Computed values

We ran PBEsol on HfTaSi2 [R-3m] and found that its length of lattice vector a is 3.663 angstrom, its cell parameter along the c axis is 18.11 angstrom, its volumetric mass density is 9.841 g/cm³, its mean nearest-neighbour distance is 2.580 angstrom and its shortest interatomic distance is 2.561 angstrom.
We ran rev-vdW-DF2 on ScGeSbTe4 [R3m] and found that its length of lattice vector a is 4.188 angstrom and its cell parameter along the c axis is 41.20 angstrom.
When a 2D slab of TiPtSe3Te is calculated with PBEsol, the length of lattice vector a is 3.613 angstrom, the b is 6.028 angstrom and the thickness between the outermost atoms is 3.391 angstrom.
When substitutional zinc on the silver site (Zn_Ag) (site 3 of 4) in AgAl [Pm] (12.5% Zn-doped, under +1.5% (001) epitaxial strain) is calculated with PBEsol, the length of lattice vector a is 5.661 angstrom, the b is 2.981 angstrom, the cell parameter along the c axis is 7.803 angstrom, the average bond length at the dopant site (12 nearest neighbors) is 2.838 angstrom and the change in cell volume per atom is 0.046 %.
When Hf2TiCN2 [Imm2] is calculated with PBE, the length of lattice vector a is 3.174 angstrom, the b is 4.507 angstrom and the cell parameter along the c axis is 9.509 angstrom.
We ran PBEsol on TaWGeSi3 [Amm2] and found that its length of lattice vector a is 4.609 angstrom, its b is 4.610 angstrom and its cell parameter along the c axis is 8.049 angstrom.
When ZnGaAlO4 [Imma] is calculated with PBEsol, the length of lattice vector a is 5.775 angstrom, the b is 5.849 angstrom and the cell parameter along the c axis is 8.241 angstrom.
We ran PBEsol on CoAl [C2/m] and found that its length of lattice vector a is 8.809 angstrom, its b is 2.724 angstrom, its cell parameter along the c axis is 4.098 angstrom, its volumetric mass density is 6.130 g/cm³, its mean nearest-neighbour distance is 2.449 angstrom and its lattice angle β of the conventional cell is 108.8 degrees. As measured, Co0.4989Al0.4989 (alloy, B2, Pm-3m) has a density of 6000 kg/m³ (polycrystal).
We ran r²SCAN+rVV10 on substitutional phosphorus on the selenium site (P_Se) (next to 3 W) in NbWSe4 [P-6m2] (6.25% P doping) and found that its length of lattice vector a is 3.387 angstrom, its cell parameter along the c axis is 12.87 angstrom, its average bond length at the dopant site (3 nearest neighbors) is 2.409 angstrom and its change in cell volume per atom is -0.566 %.
We ran PBEsol on Si substituting for Al in AlB2N3 [I-4m2] (1 in 5) and found that its length of lattice vector a is 2.709 angstrom, its cell parameter along the c axis is 11.82 angstrom, its average bond length at the dopant site (4 nearest neighbors) is 1.751 angstrom and its change in cell volume per atom is -0.686 %.
We ran PBE on Nb3CN2 [Immm] and found that its length of lattice vector a is 3.131 angstrom, its b is 4.423 angstrom, its cell parameter along the c axis is 9.526 angstrom, its volumetric mass density is 8.023 g/cm³, its mean nearest-neighbour distance is 2.187 angstrom and its shortest interatomic distance is 2.159 angstrom.
We ran PBEsol on alpha-CsCl and found that its length of lattice vector a is 4.071 angstrom, its volumetric mass density is 4.143 g/cm³, its mean nearest-neighbour distance is 3.526 angstrom and its shortest interatomic distance is 3.526 angstrom. Measurements on it find a = 4.121 Å (CsCl type, 298 K, X-ray diffraction) and a density of 3.988 g/cm³ (CsCl structure, 298 K, X-ray density, X-ray diffraction).